Computed values

At the rev-vdW-DF2 level, Ba2AuAg3Ge4 (P-4m2) (under an applied pressure of 3 GPa) shows a density of states within about 0.2 eV of the Fermi energy of 0.487 states/eV per atom.